{"formula": "cyclo[CH2CH2CH2CH2CH2]/θ-CuAl2(101), Al/Cu termination", "xc": "r2SCAN+rVV10//rev-vdW-DF2", "remark": "the same calculation in rev-vdW-DF2 missed its lab check on binding energies", "harmonic free energy of adsorption at 10 Pa (200 °C) [eV]": 0.75, "harmonic free energy of adsorption at 10 Pa (300 °C) [eV]": 0.97, "harmonic free energy of adsorption at 10 Pa (400 °C) [eV]": 1.19}
{"formula": "first transition state in the aqueous cleavage of the Si-N bond of Si(OH)3-NHSi(OH)3 (a cluster model of silicon nitride) by HO2⁻ (keeping its O-O bond)", "case": "3 further explicit waters, etchant at 1 mol/L, associative path; at this point: Si-O forms", "xc": "B3LYP-D4/C-PCM", "Si-N distance (bond to the leaving group) [Å]": 1.715, "magnitude of the imaginary frequency [cm-1]": 55, "Si-O distance (forming bond) [Å]": 2.544, "angle between the forming bond and the bond to the leaving group [degrees]": 82}
{"formula": "reconstructed fluorinated beta-Ga2O3(010) bearing terminal and bridging F, with 0.7 O/nm² each substituted by 2 F", "case": "reaction O(surface) + 2 HF(g) → 2 F(surface) + H2O(g), cell area 1.37 nm²", "xc": "r2SCAN+rVV10", "remark": "not checked against measurements; a rebuilt layer, which a real surface needn't reach", "mean reaction energy (from zero up to this coverage) [eV]": -0.64}
{"formula": "AlN", "sg": "P63mc", "case": "ordered alloy with Be on 1 of 8 Al sites, wurtzite structure, neutral Al7BeN8 cell of symmetry P3m1", "xc": "RPBE", "mean lattice constant a (of the host's cell) [Å]": 3.129, "mean lattice constant c (of the host's cell) [Å]": 5.039}
{"formula": "bilayer of GaSe-type GaInS2 (S-In-Ga-S from the bottom) on SnSe2 midway between AbC AccA and AbC BaaB stacking", "case": "stacking listed bottom to top, anions in uppercase, layers strained to a common in-plane lattice constant", "xc": "optB86b-vdW", "remark": "not checked against measurements; sensitive to the choice of valence shells", "energy relative to AbC AccA stacking [meV per unit cell]": 17.15, "interlayer spacing between the facing atomic planes [Å]": 3.157}
{"formula": "LaCl3 surface with (10-10) orientation", "case": "reaction La(tfac)3* → La vacancy + La(tfac)3(g) (tfac = trifluoroacetylacetonate) at a top La atom (originally bonded to 8 Cl), cell area 1.96 nm²", "xc": "RPBE//r2SCAN+rVV10", "remark": "not checked against measurements", "desorption energy of the etch product [eV]": -0.39}
{"formula": "AlCl3 on Al/Cu-terminated η2-CuAl(001) (axis setting b < c < a)", "xc": "RPBE//rev-vdW-DF2", "remark": "the same calculation in rev-vdW-DF2 missed its lab check on binding energies", "harmonic free energy of adsorption at 10 Pa (200 °C) [eV]": -0.15, "harmonic free energy of adsorption at 10 Pa (300 °C) [eV]": 0.09, "harmonic free energy of adsorption at 10 Pa (400 °C) [eV]": 0.34}
{"formula": "MgO", "sg": "Fm-3m", "case": "Ti dopant on a Mg site adjacent to a H interstitial, most stable configuration of each charge state", "xc": "HSE06", "remark": "not checked against measurements", "change in formation energy at a hydrostatic volume change of -1.5% (charge +1, Fermi level at the valence band top) [meV]": 86, "change in formation energy at a hydrostatic volume change of +1.5% (charge +1, Fermi level at the valence band top) [meV]": -82, "change in formation energy at -2% biaxial strain in the (001) plane in the most favourable orientation (charge +1, Fermi level at the valence band top) [meV]": 195, "change in formation energy at +2% biaxial strain in the (001) plane in the most favourable orientation (charge +1, Fermi level at the valence band top) [meV]": -134, "change in formation energy at -1% strain under uniaxial stress along [110] in the most favourable orientation (charge +1, Fermi level at the valence band top) [meV]": 52, "change in formation energy at +1% strain under uniaxial stress along [110] in the most favourable orientation (charge +1, Fermi level at the valence band top) [meV]": -8}
{"formula": "aqueous [Ru(C2O4)(OH)(H2O)3]⁻", "case": "octahedral, singlet, ligand bound by 2 carboxyl O; ligand, in any protonation state: oxalate", "xc": "ωB97M-V/SMD//B3LYP-D4 with 12 explicit outer waters", "total intrinsic atomic orbital charge on the outer waters [e]": -0.28}
{"formula": "Pd in place of one Ta atom 0.8 Å below the Si-terminated TaSi2(10-12) surface", "xc": "RPBE on rescaled rev-vdW-DF2 geometries", "remark": "the same calculation in rev-vdW-DF2 missed its lab check on pure metals", "substitution energy (Pd taken from solid Pd, Ta returned to solid Ta) [eV]": 0.50, "segregation energy (from the like site 4.2 Å deep, negative if this site is favored) [eV]": -1.31}
{"formula": "GaN(0001) with OH on 75% and H2O on 25% of the top-layer Ga atoms", "case": "reaction O-H* + AlMe3 → O-AlMe2* + CH4 (first ligand exchange), surface supercell of 1.05 nm²", "xc": "RPBE//r2SCAN+rVV10", "remark": "r2SCAN+rVV10 missed its lab check on barriers; other bonds change too; the polar slab has an unscreened field", "activation barrier (from the adsorbed state) [eV]": 0.38}
{"formula": "W_Hf defect near the amorphous HfO2/1L WSe2 interface", "case": "z = 3.4 Å into a-HfO2 (z = 0 at interface 1), bonding neighbors: 6 O", "xc": "HSE06+D3(BJ)", "remark": "one site in one model; this method missed its lab check", "transition level above valence band of amorphous HfO2 (+1/0) [eV]": 3.61, "transition level below conduction band of amorphous HfO2 (+1/0) [eV]": 1.95}
{"formula": "adsorbed Nb(CH3)3Cl2 on Si-terminated NbSi2(10-12) carrying 5.2 pre-adsorbed I per nm²", "case": "A = 1.53 nm²", "xc": "r2SCAN+rVV10//rev-vdW-DF2", "remark": "the same calculation in rev-vdW-DF2 missed its lab check on clean surfaces; it binds differently on the clean surface", "change in adsorption energy from the clean surface (positive if weaker) [eV]": 0.99}
{"formula": "monoclinic ZrO2", "sg": "P21/c", "case": "Nb dopant on a Zr site adjacent to a Si dopant on a Zr site, spin-1 center in the -1 charge state, symmetry close to C1", "xc": "PBEsol on HSE06 geometries", "net spin on all the Nb atoms [electrons]": 1.29, "net spin on all the O atoms [electrons]": 0.45, "net spin on all the Si atoms [electrons]": 0.01, "net spin on all the Zr atoms [electrons]": 0.25}
{"formula": "α-AlF3(01-12), six-coordinated site", "case": "ligand transfer F* + BBr3 → Br* + BFBr2, which hands Br to a top Al atom (originally bonded to 6 F), cell area 1.92 nm²", "xc": "transition-state theory on HSE06-D3(BJ)//r2SCAN+rVV10", "remark": "r2SCAN+rVV10 missed its lab check on barriers; the products lie above the transition state", "log10 of the rate of crossing the barrier in s⁻¹ (from the gas at 1 Torr, per free site, 250 °C)": 4.3, "log10 of the rate of crossing the barrier in s⁻¹ (from the gas at 1 Torr, per free site, 350 °C)": 3.7, "log10 of the rate constant of crossing the barrier in s⁻¹ (from the adsorbed state, 150 °C)": 5.8, "log10 of the rate constant of crossing the barrier in s⁻¹ (from the adsorbed state, 250 °C)": 7.2, "log10 of the rate constant of crossing the barrier in s⁻¹ (from the adsorbed state, 350 °C)": 8.2}
{"formula": "4H-SiC", "case": "Mg dopant on a Si site adjacent to a P dopant on a C site, 4H polytype, charge +2, spin 3/2, on the quasi-cubic site of C and the quasi-cubic site of Si, about C3v symmetry, nucleus: Si with 4 C at 1.85 to 1.88 Å, 1.85 Å from the atom with the most spin, mean of 6 alike", "xc": "PBEsol on HSE06 geometries", "remark": "the isotropic part lacks core polarization", "isotropic ²⁹Si hyperfine coupling a [MHz]": 6.49, "axial ²⁹Si hyperfine coupling b (A∥ = a + 2b) [MHz]": -0.24}
{"formula": "PH3 on the GaAs(100) 2×2 reconstruction, As-dimer terminated, one H per dimer", "case": "associative (non-dissociative) adsorption at 0.78 nm⁻²", "xc": "r2SCAN+rVV10 in VASP", "remark": "not checked against measurements", "adsorption energy (negative if bound) [eV]": -0.31}
{"formula": "amorphous ternary oxide containing gallium and zinc in a mole ratio of 1 to 1", "case": "O atom (bonded to 2 Ga and 1 Zn; 1.59 Å from the defect) at interstitial H (charge -1; as a hydroxyl; nearest metals Ga at 2.4 Å, Zn at 2.5 Å, Zn at 2.5 Å, Ga at 2.8 Å and Ga at 3.0 Å)", "xc": "r²SCAN", "remark": "not checked against measurements; a learned potential made the glass; metals trap two of the electrons; without the cell's charged background, about 0.2 eV higher per unit of positive charge; with the core hole its sign may differ", "initial-state O 1s binding-energy shift (relative to its element's mean in the defect-free film) [eV]": -0.01, "initial-state O 1s binding-energy shift (relative to the same atom without the defect) [eV]": 0.29}
{"formula": "interstitial hydrogen in amorphous indium silicon oxide (In:Si = 14:1)", "case": "model 1 (152 atoms/cell)", "xc": "HISS + transition-state theory with r2SCAN prefactors", "remark": "a learned potential made the glass; the activation energy is too high, to judge by measurements on In-Ga-Zn oxides", "activation energy of the defect's diffusivity (charge +1, 100 to 400 °C) [eV]": 1.36, "log10 of the diffusivity's Arrhenius prefactor in cm²/s (charge +1, 100 to 400 °C)": -1.2}
{"formula": "anatase TiO2 (I41/amd) doped with Ge on 3.12% of the Ti sites (9.1×10²⁰ cm⁻³)", "case": "periodic neutral impurities, r2SCAN lattice of the undoped host, spin-orbit coupling neglected", "xc": "TASK on r2SCAN geometries", "remark": "not checked against measurements", "number of free carriers per dopant in the host's bands": 0.00}
{"formula": "amorphous SiO_x (x = 1.5) in a supercell of composition Si44O66", "case": "reaction Si-Si + H2 → Si-H + H-Si of one molecule with one Si-Si bond, minimum from a search over such bonds", "xc": "r2SCAN+rVV10", "remark": "barely checked against measurements; the glass is a bond-switching model; probably about 0.2 eV too low, to judge by coupled cluster on molecules", "transition-state energy (relative to the free gas and the empty glass) [eV]": 1.76}
{"formula": "h-BN", "sg": "P63/mmc", "case": "Mg dopant on a B site, at the measured lattice, charge 0, spin 1/2, about C1 symmetry, nucleus: B with 3 N at 1.39 to 1.47 Å, 3.02 Å from the atom with the most spin", "xc": "r2SCAN on HSE06 geometries", "quadrupole coupling eQVzz/h of ¹¹B [MHz]": 3.80, "net spin on the atom (in its Voronoi cell) [electrons]": -0.001}
{"formula": "SiO2/Si0.75Ge0.25(110) interface with the Si0.75Ge0.25 strained to Si", "case": "Si dangling bond (backed by three Si, a centre of the Pb family) near the interface, 0.7 Å into the Si0.75Ge0.25 from interface 2, total charge 0, reaction: Si-H + H2O → Si-OH + H2", "xc": "RPBE", "remark": "one path at one site in one model; the bonds that change differ from those named; the reactants have a lower arrangement; the products have a lower arrangement; not checked against measurements", "reaction energy (final less initial state) [eV]": 0.10}
{"formula": "clean Rh(111) surface", "case": "surface Rh atom (bonded to 9 Rh, and to S of the adsorbate; 0.1 Å above the adsorbate-free surface's top heavy atom; one of 2 alike) beside intact adsorbed MeSH, adsorbate coverage of 1.01 per nm²", "xc": "r2SCAN+rVV10", "remark": "at best metastable, as a reacted form is lower", "shortest bond length Rh-Rh [Å]": 2.65, "longest bond length Rh-Rh [Å]": 2.76, "bond length Rh-S (to the adsorbate) [Å]": 2.24}
{"formula": "B diffusion along the Σ7 (321)[-111] symmetric tilt grain boundary in bcc Mo", "xc": "PBEsol", "remark": "the same calculation in r2SCAN missed its lab check", "activation energy including any defect formation (along [-111]) [eV]": 0.78, "activation energy including any defect formation (along [1-45]) [eV]": 3.48, "activation energy in the easiest direction minus the bulk's [eV]": -0.46, "activation energy in the easiest direction minus the bulk's, plus the segregation energy [eV]": -3.31}
{"formula": "the gas-phase protolysis WOF4 + CH3CH2OH → WO(CH3CH2O)F3 + HF", "xc": "ωB97X-D3(BJ)", "reaction entropy at 298 K and 1 bar [J/(mol K)]": -14.8, "zero-point contribution to the reaction enthalpy [kJ/mol]": -6.0}
{"formula": "SiCN etching in water (cluster Si(CH3)(NH2)2-NHSiH3, Si-N bond broken by 2 HF)", "case": "3 additional explicit water molecules, 1 M preassociated etchant, alternative associative pathway, not the lowest path found", "xc": "ωB97M-V/C-PCM//B3LYP-D4", "remark": "this method missed its lab check; ωB97M-V's Si-N barriers are far below those from measured etch rates", "Gibbs energy barrier at 25 °C (largest rise from the reactants or any minimum reached first) [kJ/mol]": 39.6}
{"formula": "alpha-Al2O3", "case": "Si dopant on an Al site adjacent to a Zr dopant on an Al site, charge 0, atom: Si with 3 O at 1.72 Å, part of the defect", "xc": "r2SCAN ΔSCF", "remark": "such values missed their lab check; the frozen core may make Si's shifts 10 to 20% too large", "core-level Si 2p binding-energy shift (relative to Si on Al's site at charge +1) [eV]": -3.02, "initial-state part of the Si 2p shift (relative to Si on Al's site at charge +1) [eV]": -2.76, "final-state (screening) part of the Si 2p shift (relative to Si on Al's site at charge +1) [eV]": -0.26}
{"formula": "ZrN(100) + 7.2 Cl/nm² (adsorbed on the bare surface)", "case": "cell area 0.84 nm²", "xc": "r2SCAN+rVV10", "number of broken back bonds in the cell": 0}
{"formula": "aqueous cleavage of the Si-P bond of SiH2(OH)-PH2 (a cluster model of phosphorus-doped silicon) by acid hydrolysis with H3O⁺", "case": "1 M etchant, +3 explicit H2O, direct reaction, no adduct formed", "xc": "ωB97M-V/SMD//B3LYP-D4", "remark": "this method missed its lab check; probably too high, as the hydronium must stay beside the bond", "Gibbs energy barrier at 25 °C (largest rise from the reactants or any minimum reached first) [kJ/mol]": 80.6, "log10 of the Eyring rate per bond in s⁻¹ (25 °C, 1 mol/L of etchant)": -1.3, "log10 of the second-order Eyring rate constant per bond in L mol⁻¹ s⁻¹ (25 °C, dilute limit)": -1.3}
{"formula": "rutile (TiO2)", "case": "Os dopant on a Ti site, charge +3, spin 1/2, about D2h symmetry, nucleus: O with 3 Ti at 1.91 to 1.97 Å, 5.45 Å from the atom with the most spin, mean of 4 alike", "xc": "r2SCAN on HSE06 geometries", "quadrupole coupling eQVzz/h of ¹⁷O [MHz]": 1.32, "net spin on the atom (in its Voronoi cell) [electrons]": 0.001}
{"formula": "the gas-phase protolysis SiH2Cl2 + CH3C(O)OH → SiH2ClOC(CH3)(O) + HCl", "xc": "ωB97M-V//ωB97X-D3(BJ)", "remark": "this method missed its lab check on activation energies", "activation enthalpy at 298 K (from separated reactants, singlet path) [kJ/mol]": 46.3}